DFT results

[DFT (LDA)] monoclinic NbMoS2Se2 (Cm, no. 8), sheet, 2-layer-thick film (remark: doubtful): vacuum work function = 5.8 eV
[DFT-HSE06] tetragonal Hf6FeNi(100) (I4/mmm, no. 139), 4.5-Å-thick slab: vacuum work function = 3.7 eV
[DFT-r2SCAN] RhCo2Pt, (100) film, thickness of about 7 Å, with substitution of the outermost Co by Ni: vacuum work function = 4.9 eV
[DD-RSH-CAM] tetragonal Zn5SSe2Te2 (I-4m2, no. 119), Sb_{Zn} (next to 4 Te), site fraction 1/15 (remark: doubtful): calculated largest E_g near the Fermi energy = 0.745 eV
[DFT-PBEsol] cubic Co8MnAl3Ga4 (Pm-3m, no. 221): volume = 11 Å3/atom
[AM05] monoclinic In4GaAl3P8 (Cm, no. 8), Va_{In}^0 (site 3 of 3), supercell size: 32 atoms, reference: pure elements (remark: doubtful: it includes the strain energy of another functional's geometry): energy of formation = 3.2 eV
[vdW-DF-cx] lenaite (AgFeS2), Cu_{Ag}, site fraction 1/16: calculated E_gap (HOMO-LUMO) = 0.081 eV
[DFT-r2SCAN] trigonal Pt7Ag2 (P-31m, no. 162), Ni_{Pt} (next to 6 Ag and 6 Pt), site fraction 1/21: electronic density of states near the Fermi level (within about 0.4 eV) = 0.942 states/eV per atom, spin polarisation near the Fermi level = -4.23 %, net spin magnetization integrated over the cell = 2.139 Bohr magnetons, maximum site-projected spin moment = 1.231 Bohr magnetons
[DFT-HSE06] triclinic WTlOBr4 (P-1, no. 2): electronic density of states near the Fermi level (within about 0.4 eV) = 0.397 states/eV per atom
[DFT-r2SCAN] orthorhombic CaLaPdCu (Amm2, no. 38): cell parameter a = 4.419 Å, b-axis lattice constant = 4.038 Å, c-axis lattice parameter = 10.99 Å
[vdW-DF3-opt2] orthorhombic La5FeAg2(010) (Pbam, no. 55), 12.2-Å-thick slab (remark: doubtful: it includes the strain energy of another functional's geometry): surface energy per unit area = 0.8 J/m2
[DFT (LDA)] cubic Mg2NiCu (Fm-3m, no. 225): lowest zone-centre optic mode frequency (negative when imaginary) = 120.1 cm-1
[r2SCAN+rVV10] monoclinic TiTaO4(001) (P2/c, no. 13), 10.0-Å-thick slab: net spin moment = 0.2 μB/atom
[r2SCAN+D3(BJ)] trigonal In6Ga2Se7S (P3m1, no. 156), In_{i}^0, supercell size: 48 atoms, reference: pure elements: energy of formation = 1.5 eV
[DFT-HSE06] monoclinic KNaTl2O2(010) (Cm, no. 8), 5.3-Å-thick slab: calculated direct gap E_g,dir = 1.506 eV
[DFT-PBEsol] B2 SmRh: net spin moment = 2.7 μB/atom